With r²SCAN with HSE06's shift, we obtain for non-crystalline Al2O3-B2O3-SiO2-Y2O3 (30.3 mol% Al2O3, 27 mol% B2O3 and 6.6 mol% Y2O3, balance SiO2) (remark: a learned potential made the glass) a calculated Tauc gap of 6.77 eV and a n (λ = 633 nm) of 1.579.

With DFT (r2SCAN), we obtain for non-crystalline Si0.75Ti0.25O2 (remark: a learned potential made the glass) a zero-frequency dielectric constant of 5.39.

With r²SCAN+rVV10, we obtain for non-crystalline B0.49N0.21H0.3 (2.651 g/cc) (remark: a learned potential made the glass) a Young's modulus of elasticity of 434 GPa, an average number of nearest neighbors per atom of 4.74, an average bond length of 1.639 Å, a formation energy relative to the pure elements of -0.192 eV/atom and a scalar pressure of 30 GPa.

With DFT (r2SCAN), we obtain for non-crystalline Sn0.51In0.49O1.755 (remark: a learned potential made the glass) a zero-frequency dielectric constant of 15.1.

Calculations on non-crystalline In0.56Ga0.24Zn0.2O1.4 with r²SCAN+rVV10 (remark: a learned potential made the glass) yield a density of 6.253 g/cc, a Young's modulus of elasticity of 103 GPa, a mean cation coordination number of 5.07, an average bond length of 2.069 Å and a formation energy relative to the pure elements of -1.79 eV/atom.

With r²SCAN+rVV10, we obtain for non-crystalline Se56Ge26As18 (remark: a learned potential made the glass) a density of 4.328 g/cc, a Young's modulus of elasticity of 17.6 GPa, an average number of nearest neighbors per atom of 2.70, an average bond length of 2.410 Å and a formation energy relative to the pure elements of -0.132 eV/atom.

Calculations on non-crystalline Te71S17Ag12 with r²SCAN with HSE06's shift (remark: a learned potential made the glass) yield a n (λ = 1550 nm) of 4.984.

Calculations on non-crystalline Se60Ge33As7 with r²SCAN+D3 (remark: a learned potential made the glass) yield an energy of formation (E_form) of -0.162 eV/atom.

Calculations on amorphous Hf84Zr11Al5 oxide with r²SCAN+rVV10 (remark: a learned potential made the glass) yield a density of 8.859 g/cc, a Young's modulus of elasticity of 144 GPa, a mean cation coordination number of 6.43, an average bond length of 2.101 Å and a formation energy relative to the pure elements of -3.70 eV/atom.

Calculations on non-crystalline Sn0.45Zn0.35In0.2O1.55 with r²SCAN with HSE06's shift (remark: a learned potential made the glass) yield a n (λ = 633 nm) of 2.092.

With r²SCAN+rVV10, we obtain for non-crystalline SrO/Al2O3-doped SiO2 (8.2 mol% SrO and 3.1 mol% Al2O3) (remark: a learned potential made the glass) a density of 2.549 g/cc, a Young's modulus of elasticity of 67.7 GPa, a mean cation coordination number of 4.18, an average bond length of 1.757 Å and a formation energy relative to the pure elements of -3.01 eV/atom.

With r²SCAN with HSE06's shift, we obtain for non-crystalline Se83As17 (remark: a learned potential made the glass) a n (λ = 1550 nm) of 2.740.